Calculated properties

At the r2SCAN+U level, CrMnO3 (P-1) shows a heat capacity per unit mass at constant volume and 298 K of 0.590 J/g·K.
At the r2SCAN+rVV10 level, NbSe3 (P21/m) shows an average Nb vibrational frequency ω_av of 196 1/cm and an average Se vibrational frequency ω_av of 161 1/cm.